Relaxed structures from a DFT study of the reaction OH* + NH3 → NH2* + H2O (surface group's replacement) on α-cristobalite SiO2(101) with 4.9 single silanols per nm²

They can include metastable forms, forms that only their symmetry keeps from distorting, and reference structures, such as a clean host or a free molecule. Many lattices were held, and may come from another functional. Learned potentials proposed many of the starting structures, and made any amorphous part.

A slab (19 H, 1 N, 64 O and 32 Si atoms), relaxed in r2SCAN+rVV10 with the first 40 atoms held:
116
Lattice="12.8567 0 0 -2.0524 12.6918 0 0 0 22.5" pbc="T T F"
H 7.08 2.814 6
H 3.353 5.987 6
H -0.375 9.16 6
H 8.755 12.333 6
H 1.73 0.184 6.474
H 10.859 3.357 6.474
H 7.132 6.53 6.474
H 3.405 9.703 6.474
O 5.86 1.102 7.332
O 2.133 4.275 7.332
O 11.262 7.448 7.332
O 7.535 10.621 7.332
Si 6.589 2.542 7.355
Si 2.862 5.715 7.355
Si -0.866 8.888 7.355
Si 8.264 12.061 7.355
Si 2.254 0.295 7.843
O 9.267 0.518 7.774
Si 11.383 3.467 7.843
O 5.539 3.691 7.774
Si 7.656 6.64 7.843
O 1.812 6.864 7.774
Si 3.929 9.813 7.843
O 10.941 10.037 7.774
O 0 2.816 7.898
O 9.129 5.989 7.898
O 5.402 9.162 7.898
O 1.675 12.335 7.898
Si 5.232 0.017 8.345
O 2.383 1.84 8.29
Si 1.505 3.19 8.345
O 11.512 5.013 8.29
Si 10.634 6.363 8.345
O 7.785 8.186 8.29
Si 6.907 9.536 8.345
O 4.058 11.358 8.29
O 7.806 2.577 8.414
O 4.078 5.75 8.414
O 0.351 8.923 8.414
O 9.481 12.096 8.414
Si 9.108 1.724 8.844
O 10.411 2.677 8.865
Si 5.377 4.892 8.854
O 6.679 5.848 8.864
Si 1.646 8.062 8.855
O 2.954 9.013 8.864
Si 10.782 11.236 8.855
O -0.774 12.195 8.868
O 5.24 0.609 9.849
O 1.542 3.87 9.804
O 10.662 7.03 9.811
O 6.919 10.167 9.833
O 1.422 7.448 10.331
O 8.931 1.166 10.351
O 5.193 4.312 10.352
O 10.59 10.659 10.354
O 0.159 2.156 11.192
Si 0.882 3.609 11.243
O 9.124 5.415 11.185
Si 9.957 6.802 11.235
Si 4.638 0.414 11.335
O 5.392 8.607 11.297
Si 6.239 9.987 11.281
O 1.933 11.648 11.502
O 3.6 1.63 11.614
O -0.196 4.762 11.583
O 8.96 8.028 11.559
O 5.304 11.266 11.602
Si 9.45 1.455 11.856
Si 5.645 4.565 11.889
Si 1.848 7.718 11.872
Si 11.076 10.84 11.89
O 10.911 0.839 12.11
O 3.335 7.12 12.125
O 9.545 3.028 12.19
O 7.122 3.974 12.167
O 5.734 6.146 12.215
O 1.893 9.259 12.246
O -0.325 10.242 12.17
Si 12.462 1.161 12.346
Si 8.669 4.375 12.348
O -1.683 12.43 12.257
O 5.841 0.566 12.425
O 2.04 3.648 12.365
O 11.103 6.768 12.375
Si 4.872 7.505 12.377
O 7.391 9.976 12.423
Si 3.349 2.765 12.749
Si -0.438 5.891 12.725
Si 8.721 9.108 12.743
Si 1.198 10.736 12.672
Si 5.117 12.406 12.739
O 4.605 3.781 12.85
O 0.834 6.874 12.829
O 9.982 10.113 12.844
O 8.439 0.694 12.855
H -0.208 12.363 13.302
O 0.618 12.021 13.675
O -0.137 1.853 13.802
O 8.934 5.064 13.804
O 5.057 8.116 13.88
H 0.788 1.927 14.089
H 9.852 5.024 14.117
O -0.819 5.159 14.135
O 8.386 8.344 14.143
H 3.109 1.065 14.156
O 2.987 2.038 14.158
H 8.719 7.443 14.248
H 5.965 8.12 14.213
H 3.218 10.943 14.236
O 4.875 11.702 14.2
H -0.462 4.275 14.283
N 2.302 10.47 14.298
H 2.512 9.487 14.448
H 5.581 11.127 14.514
H 1.828 10.856 15.109

A slab (19 H, 1 N, 64 O and 32 Si atoms), relaxed in r2SCAN+rVV10 with the first 40 atoms held:
116
Lattice="12.8567 0 0 -2.0524 12.6918 0 0 0 22.5" pbc="T T F"
H 7.08 2.814 6
H 3.353 5.987 6
H -0.375 9.16 6
H 8.755 12.333 6
H 1.73 0.184 6.474
H 10.859 3.357 6.474
H 7.132 6.53 6.474
H 3.405 9.703 6.474
O 5.86 1.102 7.332
O 2.133 4.275 7.332
O 11.262 7.448 7.332
O 7.535 10.621 7.332
Si 6.589 2.542 7.355
Si 2.862 5.715 7.355
Si -0.866 8.888 7.355
Si 8.264 12.061 7.355
Si 2.254 0.295 7.843
O 9.267 0.518 7.774
Si 11.383 3.467 7.843
O 5.539 3.691 7.774
Si 7.656 6.64 7.843
O 1.812 6.864 7.774
Si 3.929 9.813 7.843
O 10.941 10.037 7.774
O 0 2.816 7.898
O 9.129 5.989 7.898
O 5.402 9.162 7.898
O 1.675 12.335 7.898
Si 5.232 0.017 8.345
O 2.383 1.84 8.29
Si 1.505 3.19 8.345
O 11.512 5.013 8.29
Si 10.634 6.363 8.345
O 7.785 8.186 8.29
Si 6.907 9.536 8.345
O 4.058 11.358 8.29
O 7.806 2.577 8.414
O 4.078 5.75 8.414
O 0.351 8.923 8.414
O 9.481 12.096 8.414
Si 5.381 4.895 8.848
Si 9.103 1.72 8.851
O 10.41 2.67 8.866
O 6.682 5.852 8.862
Si 1.65 8.063 8.851
O 2.95 9.023 8.866
Si 10.777 11.238 8.852
O -0.772 12.188 8.868
O 5.213 0.619 9.848
O 1.55 3.808 9.835
O 10.68 7.014 9.818
O 6.948 10.193 9.815
O 8.871 1.157 10.345
O 5.216 4.326 10.347
O 1.461 7.467 10.342
O 10.557 10.66 10.345
O 9.261 5.308 11.207
O 5.438 8.554 11.189
Si 6.263 9.947 11.248
Si 4.605 0.454 11.334
O 0.115 2.138 11.263
Si 0.902 3.555 11.289
Si 10.018 6.739 11.256
O 1.719 11.754 11.427
O -0.132 4.763 11.599
O 8.976 7.925 11.591
O 5.267 11.166 11.591
O 3.634 1.692 11.685
Si 9.407 1.341 11.862
Si 5.714 4.586 11.867
Si 1.945 7.676 11.873
Si 11.04 10.834 11.879
O 10.876 0.696 11.993
O 7.175 3.949 12.121
O 3.427 7.084 12.114
O -0.351 10.183 12.078
O 5.857 6.163 12.199
O 2.039 9.247 12.241
O 9.546 2.901 12.267
Si 4.967 7.502 12.334
O -1.673 12.389 12.296
O 5.803 0.451 12.419
Si 12.399 1.085 12.358
O 2.041 3.596 12.433
Si 8.729 4.29 12.36
O 11.179 6.763 12.384
O 7.416 9.913 12.383
Si 1.172 10.601 12.415
Si -0.363 5.886 12.741
Si 8.731 9.042 12.74
O 8.39 0.565 12.85
Si 3.421 2.832 12.833
O 4.645 3.885 12.838
O 0.908 6.888 12.836
O 9.999 10.044 12.837
Si 5.064 12.265 12.768
O 12.547 1.756 13.828
O 8.963 5.005 13.811
O 5.181 8.199 13.796
N 1.286 11.178 14.046
H 6.083 8.151 14.147
H 9.868 4.953 14.154
O -0.715 5.164 14.16
O 8.388 8.302 14.15
H 4.989 10.582 14.236
O 4.781 11.524 14.185
H 2.171 11.65 14.236
O 3.369 2.239 14.322
H -0.337 4.288 14.309
H 8.694 7.391 14.251
H 0.259 1.242 14.436
H 2.666 1.628 14.613
H 1.218 10.419 14.72
H 0.085 12.308 14.717
O 1.6 0.335 15.16
H 1.68 0.192 16.108

A slab (19 H, 1 N, 64 O and 32 Si atoms), relaxed in r2SCAN+rVV10 with the first 40 atoms held:
116
Lattice="12.8567 0 0 -2.0524 12.6918 0 0 0 22.5" pbc="T T F"
H 7.08 2.814 6
H 3.353 5.987 6
H -0.375 9.16 6
H 8.755 12.333 6
H 1.73 0.184 6.474
H 10.859 3.357 6.474
H 7.132 6.53 6.474
H 3.405 9.703 6.474
O 5.86 1.102 7.332
O 2.133 4.275 7.332
O 11.262 7.448 7.332
O 7.535 10.621 7.332
Si 6.589 2.542 7.355
Si 2.862 5.715 7.355
Si -0.866 8.888 7.355
Si 8.264 12.061 7.355
Si 2.254 0.295 7.843
O 9.267 0.518 7.774
Si 11.383 3.467 7.843
O 5.539 3.691 7.774
Si 7.656 6.64 7.843
O 1.812 6.864 7.774
Si 3.929 9.813 7.843
O 10.941 10.037 7.774
O 0 2.816 7.898
O 9.129 5.989 7.898
O 5.402 9.162 7.898
O 1.675 12.335 7.898
Si 5.232 0.017 8.345
O 2.383 1.84 8.29
Si 1.505 3.19 8.345
O 11.512 5.013 8.29
Si 10.634 6.363 8.345
O 7.785 8.186 8.29
Si 6.907 9.536 8.345
O 4.058 11.358 8.29
O 7.806 2.577 8.414
O 4.078 5.75 8.414
O 0.351 8.923 8.414
O 9.481 12.096 8.414
Si 10.774 11.238 8.848
Si 9.108 1.72 8.852
O 10.408 2.677 8.864
Si 5.378 4.892 8.857
O 6.681 5.848 8.865
Si 1.651 8.067 8.857
O 2.956 9.02 8.866
O -0.772 12.185 8.869
O 5.262 0.631 9.837
O 1.537 3.828 9.824
O 10.669 7.007 9.821
O 6.927 10.177 9.824
O 10.504 10.672 10.335
O 8.94 1.145 10.354
O 5.189 4.327 10.361
O 1.456 7.52 10.368
O 0.124 2.112 11.226
O 9.208 5.321 11.207
O 5.489 8.492 11.232
Si 4.608 0.395 11.29
Si 0.88 3.547 11.266
Si 9.993 6.738 11.255
Si 6.268 9.913 11.267
O 1.751 11.677 11.286
O 3.6 1.612 11.613
O -0.16 4.738 11.604
O 8.967 7.935 11.596
O 5.245 11.111 11.621
Si 9.423 1.359 11.887
Si 5.661 4.523 11.901
Si 1.918 7.702 11.912
O -0.348 10.175 11.948
Si 11.039 10.826 11.852
O 10.894 0.749 12.147
O 7.142 3.923 12.138
O 3.399 7.107 12.137
O 9.527 2.924 12.27
O 5.766 6.087 12.299
O -1.655 12.379 12.284
O 5.776 0.402 12.413
Si 12.452 1.091 12.378
O 2.034 3.572 12.395
Si 8.69 4.3 12.363
O 11.15 6.74 12.386
Si 4.946 7.475 12.382
O 2.01 9.256 12.359
O 7.435 9.932 12.387
Si 1.15 10.62 12.365
Si -0.389 5.869 12.742
Si 8.742 9.052 12.748
O 8.365 0.578 12.825
Si 3.356 2.716 12.785
O 0.88 6.867 12.834
O 10.022 10.039 12.837
Si 5.063 12.248 12.762
O 4.628 3.722 12.854
O -0.15 1.786 13.832
O 8.922 5.012 13.816
O 5.154 8.194 13.833
O 1.232 11.261 13.857
H 0.9 12.162 13.959
H 0.772 1.788 14.138
H 9.833 4.974 14.147
O 3.005 1.985 14.179
O -0.748 5.147 14.16
H 6.063 8.199 14.168
O 8.389 8.319 14.159
O 4.879 11.569 14.228
H -0.391 4.262 14.302
H 8.699 7.411 14.27
H 4.786 10.608 14.255
H 3.722 1.522 14.752
H 3.251 12.69 15.147
N 4.75 0.675 15.671
H 5.408 1.281 16.152
H 4.258 0.151 16.387

A slab (19 H, 1 N, 64 O and 32 Si atoms), relaxed in r2SCAN+rVV10 with the first 40 atoms held:
116
Lattice="12.8567 0 0 -2.0524 12.6918 0 0 0 22.5" pbc="T T F"
H 7.08 2.814 6
H 3.353 5.987 6
H -0.375 9.16 6
H 8.755 12.333 6
H 1.73 0.184 6.474
H 10.859 3.357 6.474
H 7.132 6.53 6.474
H 3.405 9.703 6.474
O 5.86 1.102 7.332
O 2.133 4.275 7.332
O 11.262 7.448 7.332
O 7.535 10.621 7.332
Si 6.589 2.542 7.355
Si 2.862 5.715 7.355
Si -0.866 8.888 7.355
Si 8.264 12.061 7.355
Si 2.254 0.295 7.843
O 9.267 0.518 7.774
Si 11.383 3.467 7.843
O 5.539 3.691 7.774
Si 7.656 6.64 7.843
O 1.812 6.864 7.774
Si 3.929 9.813 7.843
O 10.941 10.037 7.774
O 0 2.816 7.898
O 9.129 5.989 7.898
O 5.402 9.162 7.898
O 1.675 12.335 7.898
Si 5.232 0.017 8.345
O 2.383 1.84 8.29
Si 1.505 3.19 8.345
O 11.512 5.013 8.29
Si 10.634 6.363 8.345
O 7.785 8.186 8.29
Si 6.907 9.536 8.345
O 4.058 11.358 8.29
O 7.806 2.577 8.414
O 4.078 5.75 8.414
O 0.351 8.923 8.414
O 9.481 12.096 8.414
Si 9.107 1.721 8.851
O 10.408 2.677 8.864
Si 5.378 4.892 8.857
O 6.681 5.847 8.866
Si 1.651 8.069 8.858
O 2.958 9.017 8.866
Si 10.775 11.237 8.851
O -0.774 12.187 8.867
O 5.279 0.627 9.837
O 1.533 3.826 9.827
O 10.664 7.005 9.823
O 6.936 10.167 9.826
O 10.514 10.667 10.338
O 8.925 1.152 10.351
O 5.179 4.333 10.363
O 1.452 7.533 10.373
O 0.083 2.14 11.227
O 9.175 5.341 11.209
O 5.463 8.507 11.243
O 1.728 11.664 11.23
Si 4.597 0.369 11.276
Si 0.866 3.559 11.266
Si 9.975 6.75 11.252
Si 6.256 9.924 11.261
O 3.591 1.599 11.572
O -0.155 4.767 11.601
O 8.957 7.957 11.584
O 5.247 11.139 11.583
Si 9.389 1.376 11.887
Si 5.634 4.527 11.908
Si 1.893 7.734 11.921
Si 11.027 10.846 11.863
O -0.361 10.206 11.999
O 10.857 0.765 12.152
O 7.116 3.94 12.154
O 3.372 7.133 12.17
O 9.502 2.944 12.264
O 5.727 6.092 12.312
O -1.693 12.406 12.266
O 5.737 0.37 12.429
Si 12.413 1.111 12.375
O 2.022 3.566 12.398
Si 8.665 4.318 12.367
O 11.126 6.746 12.39
Si 4.923 7.488 12.389
O 1.991 9.282 12.376
O 7.406 9.935 12.4
Si 1.143 10.669 12.381
Si 3.343 2.689 12.744
Si -0.405 5.888 12.745
Si 8.726 9.065 12.746
O 8.323 0.605 12.82
O 4.594 3.715 12.847
O 0.852 6.902 12.844
O 9.996 10.061 12.839
Si 5.044 12.245 12.756
O -0.193 1.809 13.829
O 8.906 5.034 13.816
O 5.154 8.207 13.847
O 1.24 11.447 13.79
O 3.014 1.908 14.134
H 3.249 0.966 14.162
H 0.719 1.762 14.156
H 9.813 4.982 14.152
O -0.753 5.155 14.159
H 6.064 8.16 14.178
O 8.375 8.315 14.15
H 5.101 10.534 14.151
O 4.907 11.48 14.185
H -0.42 4.257 14.281
H 8.698 7.411 14.256
H 1.714 10.963 14.556
H 3.019 9.356 15.274
N 2.631 10.206 15.673
H 3.409 10.841 15.822
H 2.231 9.968 16.573

A slab (19 H, 1 N, 64 O and 32 Si atoms), relaxed in r2SCAN+rVV10 with the first 40 atoms held:
116
Lattice="12.8567 0 0 -2.0524 12.6918 0 0 0 22.5" pbc="T T F"
H 7.08 2.814 6
H 3.353 5.987 6
H -0.375 9.16 6
H 8.755 12.333 6
H 1.73 0.184 6.474
H 10.859 3.357 6.474
H 7.132 6.53 6.474
H 3.405 9.703 6.474
O 5.86 1.102 7.332
O 2.133 4.275 7.332
O 11.262 7.448 7.332
O 7.535 10.621 7.332
Si 6.589 2.542 7.355
Si 2.862 5.715 7.355
Si -0.866 8.888 7.355
Si 8.264 12.061 7.355
Si 2.254 0.295 7.843
O 9.267 0.518 7.774
Si 11.383 3.467 7.843
O 5.539 3.691 7.774
Si 7.656 6.64 7.843
O 1.812 6.864 7.774
Si 3.929 9.813 7.843
O 10.941 10.037 7.774
O 0 2.816 7.898
O 9.129 5.989 7.898
O 5.402 9.162 7.898
O 1.675 12.335 7.898
Si 5.232 0.017 8.345
O 2.383 1.84 8.29
Si 1.505 3.19 8.345
O 11.512 5.013 8.29
Si 10.634 6.363 8.345
O 7.785 8.186 8.29
Si 6.907 9.536 8.345
O 4.058 11.358 8.29
O 7.806 2.577 8.414
O 4.078 5.75 8.414
O 0.351 8.923 8.414
O 9.481 12.096 8.414
Si 9.108 1.72 8.853
O 10.408 2.677 8.864
Si 5.379 4.894 8.853
O 6.681 5.85 8.864
Si 1.651 8.065 8.853
O 2.953 9.022 8.866
Si 10.777 11.237 8.852
O -0.773 12.189 8.867
O 5.238 0.64 9.836
O 1.529 3.835 9.82
O 10.663 7.011 9.82
O 6.928 10.186 9.821
O 1.46 7.484 10.35
O 10.545 10.654 10.339
O 8.935 1.146 10.356
O 5.198 4.328 10.357
O 0.085 2.162 11.238
O 9.19 5.351 11.223
O 5.448 8.533 11.221
Si 4.576 0.439 11.294
Si 0.859 3.587 11.262
Si 9.982 6.766 11.256
Si 6.25 9.94 11.257
O 1.729 11.72 11.32
O 3.591 1.674 11.618
O -0.171 4.792 11.582
O 8.961 7.971 11.584
O 5.24 11.154 11.598
Si 9.412 1.374 11.889
Si 5.664 4.556 11.893
Si 1.922 7.706 11.888
Si 11.042 10.85 11.868
O 3.397 7.102 12.146
O -0.352 10.201 12.054
O 10.879 0.768 12.165
O 7.134 3.944 12.161
O -1.67 12.414 12.239
O 9.516 2.942 12.258
O 5.787 6.127 12.259
O 2.036 9.274 12.252
O 5.754 0.447 12.411
Si 12.439 1.117 12.381
O 2.012 3.626 12.391
Si 8.685 4.32 12.374
O 11.134 6.776 12.392
Si 4.941 7.497 12.37
O 7.404 9.95 12.391
Si 1.166 10.631 12.389
Si -0.397 5.911 12.735
Si 8.725 9.083 12.741
Si 5.035 12.281 12.741
O 8.346 0.599 12.832
Si 3.34 2.784 12.786
O 0.87 6.911 12.829
O 9.992 10.083 12.836
O 4.615 3.79 12.852
O -0.148 1.786 13.842
O 8.93 5.011 13.833
O 5.173 8.207 13.823
O 1.227 11.226 13.895
O -0.752 5.179 14.148
O 8.37 8.343 14.15
H 0.765 1.728 14.167
O 3.011 2.104 14.205
H 9.846 4.98 14.15
H 6.084 8.175 14.152
O 4.76 11.579 14.188
H 2.039 11.657 14.181
H -0.35 4.317 14.313
H 8.723 7.455 14.283
H 4.93 10.631 14.26
H 3.756 1.657 14.713
H 5.682 0.322 15.369
H 5.763 1.941 15.483
N 5.136 1.15 15.603
H 4.924 1.097 16.594

A slab (19 H, 1 N, 64 O and 32 Si atoms), relaxed in r2SCAN+rVV10 with the first 40 atoms held:
116
Lattice="12.8567 0 0 -2.0524 12.6918 0 0 0 22.5" pbc="T T F"
H 7.08 2.814 6
H 3.353 5.987 6
H -0.375 9.16 6
H 8.755 12.333 6
H 1.73 0.184 6.474
H 10.859 3.357 6.474
H 7.132 6.53 6.474
H 3.405 9.703 6.474
O 5.86 1.102 7.332
O 2.133 4.275 7.332
O 11.262 7.448 7.332
O 7.535 10.621 7.332
Si 6.589 2.542 7.355
Si 2.862 5.715 7.355
Si -0.866 8.888 7.355
Si 8.264 12.061 7.355
Si 2.254 0.294 7.843
O 9.266 0.518 7.774
Si 11.383 3.467 7.843
O 5.539 3.691 7.774
Si 7.656 6.64 7.843
O 1.812 6.864 7.774
Si 3.929 9.813 7.843
O 10.942 10.037 7.774
O 0 2.816 7.898
O 9.129 5.989 7.898
O 5.402 9.162 7.898
O 1.675 12.335 7.898
Si 5.232 0.017 8.345
O 2.383 1.84 8.29
Si 1.505 3.19 8.345
O 11.512 5.013 8.29
Si 10.634 6.363 8.345
O 7.785 8.186 8.29
Si 6.907 9.536 8.345
O 4.058 11.358 8.29
O 7.806 2.577 8.414
O 4.078 5.75 8.414
O 0.351 8.923 8.414
O 9.48 12.096 8.414
Si 10.774 11.239 8.848
Si 9.108 1.72 8.853
O 10.409 2.677 8.865
Si 5.378 4.892 8.857
O 6.681 5.848 8.866
Si 1.651 8.067 8.858
O 2.956 9.02 8.867
O -0.772 12.186 8.869
O 5.264 0.631 9.837
O 1.535 3.828 9.825
O 10.667 7.008 9.821
O 6.928 10.178 9.824
O 10.506 10.671 10.335
O 8.94 1.144 10.354
O 5.189 4.327 10.362
O 1.456 7.521 10.368
O 0.12 2.115 11.229
O 9.21 5.322 11.21
O 5.49 8.492 11.231
Si 4.608 0.395 11.29
Si 0.88 3.549 11.268
Si 9.994 6.739 11.256
Si 6.268 9.914 11.266
O 1.751 11.678 11.285
O 3.602 1.614 11.611
O -0.159 4.74 11.609
O 8.967 7.936 11.598
O 5.244 11.111 11.62
Si 9.422 1.357 11.887
Si 5.663 4.524 11.901
Si 1.919 7.704 11.913
Si 11.041 10.828 11.852
O -0.347 10.178 11.953
O 10.893 0.748 12.148
O 7.143 3.924 12.138
O 3.4 7.108 12.138
O 9.527 2.923 12.269
O 5.767 6.088 12.298
O -1.655 12.382 12.281
O 5.775 0.402 12.413
Si 12.45 1.092 12.379
O 2.034 3.57 12.397
Si 8.692 4.3 12.364
O 11.151 6.744 12.386
Si 4.948 7.476 12.382
O 2.012 9.257 12.359
O 7.434 9.934 12.387
Si 1.152 10.622 12.366
Si -0.389 5.874 12.745
Si 8.742 9.056 12.749
O 8.364 0.577 12.827
Si 3.358 2.716 12.785
O 0.882 6.87 12.836
O 10.022 10.042 12.836
Si 5.061 12.247 12.762
O 4.63 3.723 12.855
O -0.152 1.781 13.836
O 8.925 5.008 13.818
O 5.156 8.194 13.833
O 1.238 11.264 13.858
H 0.902 12.162 13.962
H 0.77 1.783 14.14
H 9.836 4.971 14.148
O 3.011 1.984 14.178
O -0.751 5.158 14.165
H 6.065 8.198 14.168
O 8.389 8.327 14.162
O 4.877 11.565 14.226
H -0.379 4.282 14.322
H 8.709 7.424 14.281
H 4.794 10.603 14.252
H 3.733 1.528 14.751
H 3.225 12.663 15.158
N 4.772 0.694 15.671
H 5.473 1.297 16.09
H 4.293 0.226 16.433

A slab (16 H, 64 O and 32 Si atoms), relaxed in r2SCAN+rVV10 with the first 40 atoms held:
112
Lattice="12.8567 0 0 -2.0524 12.6918 0 0 0 22.5" pbc="T T F"
H 7.08 2.814 6
H 3.353 5.987 6
H -0.375 9.16 6
H 8.755 12.333 6
H 1.73 0.184 6.474
H 10.859 3.357 6.474
H 7.132 6.53 6.474
H 3.405 9.703 6.474
O 5.86 1.102 7.332
O 2.133 4.275 7.332
O 11.262 7.448 7.332
O 7.535 10.621 7.332
Si 6.589 2.542 7.355
Si 2.862 5.715 7.355
Si -0.866 8.888 7.355
Si 8.264 12.061 7.355
Si 2.254 0.294 7.843
O 9.266 0.518 7.774
Si 11.383 3.467 7.843
O 5.539 3.691 7.774
Si 7.656 6.64 7.843
O 1.812 6.864 7.774
Si 3.929 9.813 7.843
O 10.942 10.037 7.774
O 0 2.816 7.898
O 9.129 5.989 7.898
O 5.402 9.162 7.898
O 1.675 12.335 7.898
Si 5.232 0.017 8.345
O 2.383 1.84 8.29
Si 1.505 3.19 8.345
O 11.512 5.013 8.29
Si 10.634 6.363 8.345
O 7.785 8.186 8.29
Si 6.907 9.536 8.345
O 4.058 11.358 8.29
O 7.806 2.577 8.414
O 4.078 5.75 8.414
O 0.351 8.923 8.414
O 9.48 12.096 8.414
Si 9.106 1.72 8.85
O 10.41 2.674 8.865
Si 5.38 4.893 8.851
O 6.681 5.849 8.866
Si 1.65 8.066 8.856
O 2.954 9.02 8.867
Si 10.776 11.239 8.851
O -0.772 12.189 8.868
O 5.264 0.633 9.836
O 1.545 3.813 9.835
O 10.674 7.016 9.817
O 6.913 10.178 9.826
O 8.913 1.147 10.347
O 5.2 4.311 10.349
O 10.536 10.679 10.347
O 1.449 7.498 10.357
O 0.121 2.101 11.231
O 9.233 5.323 11.203
Si 4.62 0.381 11.289
Si 0.886 3.529 11.276
Si 10.009 6.745 11.255
O 5.482 8.522 11.27
Si 6.27 9.938 11.285
O 1.76 11.667 11.283
O 3.599 1.596 11.615
O -0.143 4.723 11.625
O 8.981 7.936 11.604
O 5.26 11.146 11.646
Si 9.418 1.357 11.871
Si 5.704 4.535 11.872
Si 1.937 7.672 11.894
Si 11.06 10.828 11.871
O -0.325 10.187 11.997
O 10.883 0.712 12.08
O 7.173 3.916 12.115
O 3.415 7.058 12.092
O 9.566 2.922 12.247
O 5.81 6.098 12.246
O 2.04 9.228 12.321
O -1.649 12.384 12.311
O 5.77 0.402 12.421
Si 12.423 1.075 12.364
O 2.038 3.526 12.417
Si 8.722 4.295 12.353
O 11.175 6.746 12.376
Si 4.949 7.462 12.381
O 7.456 9.944 12.383
Si 1.193 10.599 12.37
Si 3.407 2.733 12.75
O 8.368 0.612 12.839
O 4.659 3.748 12.832
Si -0.376 5.869 12.75
O 0.904 6.851 12.835
Si 8.753 9.057 12.755
O 10.039 10.038 12.843
Si 5.071 12.276 12.8
O -0.261 1.787 13.825
O 8.94 4.997 13.809
O 5.088 8.099 13.866
O 1.364 11.201 13.869
H 1.129 12.122 14.024
O 3.179 1.996 14.194
H 9.846 4.964 14.154
O -0.749 5.16 14.17
H 5.982 8.254 14.199
O 8.405 8.333 14.168
H 0.587 1.659 14.264
H -0.408 4.269 14.317
H 8.698 7.421 14.283
O 4.962 11.637 14.279
H 4.323 10.931 14.415
H 3.886 2.077 14.841

A slab (17 H, 1 N, 63 O and 32 Si atoms), relaxed in r2SCAN+rVV10 with the first 40 atoms held:
113
Lattice="12.8567 0 0 -2.0524 12.6918 0 0 0 22.5" pbc="T T F"
H 7.08 2.814 6
H 3.353 5.987 6
H -0.375 9.16 6
H 8.755 12.333 6
H 1.73 0.184 6.474
H 10.859 3.357 6.474
H 7.132 6.53 6.474
H 3.405 9.703 6.474
O 5.86 1.102 7.332
O 2.133 4.275 7.332
O 11.262 7.448 7.332
O 7.535 10.621 7.332
Si 6.589 2.542 7.355
Si 2.862 5.715 7.355
Si -0.866 8.888 7.355
Si 8.264 12.061 7.355
Si 2.254 0.295 7.843
O 9.267 0.518 7.774
Si 11.383 3.467 7.843
O 5.539 3.691 7.774
Si 7.656 6.64 7.843
O 1.812 6.864 7.774
Si 3.929 9.813 7.843
O 10.941 10.037 7.774
O 0 2.816 7.898
O 9.129 5.989 7.898
O 5.402 9.162 7.898
O 1.675 12.335 7.898
Si 5.232 0.017 8.345
O 2.383 1.84 8.29
Si 1.505 3.19 8.345
O 11.512 5.013 8.29
Si 10.634 6.363 8.345
O 7.785 8.186 8.29
Si 6.907 9.536 8.345
O 4.058 11.358 8.29
O 7.806 2.577 8.414
O 4.078 5.75 8.414
O 0.351 8.923 8.414
O 9.481 12.096 8.414
Si 9.104 1.719 8.855
O 10.408 2.674 8.865
Si 5.378 4.891 8.854
O 6.68 5.848 8.866
Si 1.652 8.066 8.854
O 2.955 9.02 8.866
Si 10.782 11.239 8.855
O -0.773 12.195 8.865
O 5.258 0.677 9.811
O 1.529 3.83 9.825
O 10.659 7.003 9.824
O 6.903 10.18 9.826
O 8.909 1.15 10.356
O 5.181 4.312 10.35
O 1.459 7.494 10.355
O 10.601 10.673 10.36
Si 4.578 0.428 11.245
O 0.042 2.181 11.23
O 9.169 5.355 11.231
O 1.753 11.694 11.214
Si 0.842 3.591 11.259
Si 9.97 6.765 11.258
O 5.462 8.514 11.255
Si 6.239 9.937 11.274
O 3.539 1.625 11.563
O -0.167 4.81 11.58
O 8.962 7.985 11.578
O 5.209 11.132 11.63
Si 9.366 1.372 11.896
Si 5.637 4.521 11.892
Si 1.917 7.713 11.895
Si 11.059 10.893 11.902
O 10.836 0.765 12.159
O 7.113 3.923 12.152
O 3.386 7.102 12.158
O -0.319 10.311 12.172
O 9.489 2.94 12.268
O 5.752 6.087 12.267
O 2.036 9.279 12.264
O -1.7 12.461 12.278
O 5.744 0.479 12.363
Si 12.383 1.151 12.38
O 1.993 3.599 12.398
Si 8.657 4.318 12.376
O 11.122 6.777 12.395
Si 4.936 7.473 12.391
O 7.414 9.968 12.386
Si 1.237 10.677 12.379
Si 3.315 2.725 12.733
Si -0.406 5.919 12.741
Si 8.732 9.098 12.737
O 8.309 0.591 12.842
O 4.582 3.728 12.831
O 0.854 6.929 12.835
O 10.005 10.094 12.837
Si 4.987 12.274 12.762
O -0.238 1.858 13.834
O 8.89 5.019 13.832
O 1.525 11.389 13.817
O 5.172 8.146 13.856
O 2.985 1.962 14.135
O -0.749 5.173 14.148
O 8.381 8.357 14.145
H 2.467 11.363 14.088
H 3.277 1.044 14.213
H 0.67 1.811 14.17
H 9.798 4.978 14.167
H 6.089 8.146 14.168
N 4.594 11.48 14.226
H -0.414 4.275 14.266
H 8.722 7.462 14.271
H 4.888 10.512 14.313
H 4.745 11.963 15.103
